hydroxylated m-HfO2(-111) with terminal and bridging OH coverages of 2.3 and 2.3 nm⁻², surface Hf atom (bonded to 6 O, and to F of the adsorbate; 1.5 Å below the adsorbate-free surface's top heavy atom; one of 3 alike) beside the adsorbed product of the step O-H* + MoF6 → O-MoF5* + HF, surface coverage 0.76 nm⁻² by r²SCAN ΔSCF on r²SCAN+rVV10 geometries (remark: its lab check passed, but had no case like this; the product may have lower forms; less sure for a transition metal in a compound) -> ΔBE(Hf 4f7/2) vs. the substrate peak 0.34 eV, initial-state contribution to the Hf 4f7/2 core-level shift relative to the substrate peak 0.18 eV, final-state component of the Hf 4f7/2 CLS (referenced to the substrate line) 0.16 eV
(101) surface of α-cristobalite SiO2 with a single-silanol density of 4.9 nm⁻², Hf atom (in Cl3HfOZn; bonded to O and 3 Cl) of the adsorbed product of the step Zn-O-H* + HfCl4 → Zn-O-HfCl3* + HCl (earlier: ZnMe2 binds at O-H and loses Me as CH4, then H2O replaces the grafted group's Me with OH, releasing CH4), surface coverage 0.61 nm⁻² by PBEsol ΔSCF on r²SCAN+rVV10 geometries (remark: not checked against measurements; the product may have lower forms; less sure for a transition metal in a compound) -> ΔBE(Hf 4f7/2) vs. gas-phase HfCl4 (reference Hf bonded to 4 Cl) -1.45 eV